Calculated properties

[MACE-MPA-0 (machine-learned potential)] NiPt2Fe in P4/mmm, no. 123: formation enthalpy = -0.21 eV/atom
[PBE+D3(BJ)] SnS2, free-standing 2D crystal, 2L, parallel, top-layer S over bottom-layer Sn: valence band maximum below the vacuum level = 6.72 eV
[MACE-MPA-0 (machine-learned potential)] Al3PSbAs in Pmm2, no. 25, SL with (m, n) = (2, 2): formation enthalpy = -0.40 eV/atom
[PBEsol] Mn2SbAs in P-6m2, 3 + 3 superlattice: N(E) within ~0.4 eV of E_F = 0.802 states/eV per atom, spin polarization around the Fermi energy = -30.62 %, largest atomic spin magnetic moment = 2.709 Bohr magnetons
[PBEsol] NiCoPd2Si4 in P4mm, no. 99, SL with (m, n) = (1, 1): formation enthalpy = -0.53 eV/atom
[LDA] BiSnSbTe4, free-standing 2D crystal (remark: doubtful): valence band maximum below the vacuum level = 5.25 eV
[r2SCAN+D3(BJ)] AuAgCs2O2 in Amm2, no. 38, SL with (m, n) = (2, 2): theoretical bandgap = 1.62 eV
[revPBE] ordered Cd0.25Mg0.25Zn0.5S in P3m1, no. 156: effective mass of electrons = 0.18 mₑ
[WC] ordered Sn0.25Si0.75 in P3m1, no. 156: atomic volume = 23.7 Å³ per atom
[PBE+D3(BJ)] WSSe, free-standing 2D crystal, 2L, parallel, top-layer S over bottom-layer Se: theoretical E_g (direct) = 1.173 eV
[rev-vdW-DF2] PbSe, free-standing 2D crystal, untwisted bilayer, Pb facing a hollow of the other layer (remark: doubtful: the gap is so narrow that the bands may be crossed or inverted): theoretical bandgap = 0.11 eV
[HSE06@PBE] ordered Al0.5Ga0.5P0.5As0.5 in P-4m2, no. 115, SL with (m, n) = (4, 4): theoretical bandgap = 1.78 eV